Simulation summary

tetragonal Co₂Ge₂Y(100) surface (I4/mmm) (3.9 Å slab) was studied in r2SCAN, where its work function equals 4.4 eV.
Within r2SCAN+D3(BJ)-ATM, a Rh_Ge center (4-fold site) in cubic spinel germanium nitride (sublattice concentration 1/12) is found to have a substitution energy of 3.9 eV.
Within PBEsol, orthorhombic Al₆NbTi₅(001) surface (Immm) (17.8 Å slab) is found to have a density of states within about 0.2 eV of the Fermi level of 0.818 states/eV per atom.
A (010) film of Mg2PtAg3O6 (about 14 Å thick ({11-20} on the underlying hexagonal axes), with Ba for the outermost Mg) was studied in HSE06, where its computed band gap equals 0.0 eV.
Within PBEsol, RbLi2Br3 (Immm) is found to have a volume of 27 Å³/atom.
Within WC, monoclinic F₄MgMn(110) surface (C2/c) (9.2 Å slab) is found to have an ionization energy of 5.3 eV.
Within rSCAN, a Cd_B center in hexagonal lithium borocarbide (LiBC) (P6₃/mmc) (sublattice concentration 1/18) (remark: doubtful: it includes the strain energy of another functional's geometry) is found to have a substitution energy of 8.8 eV.
Within r2SCAN+rVV10, orthorhombic Al₃Pt(010) surface (Pnma) (11.5 Å slab) is found to have a work function of 3.9 eV.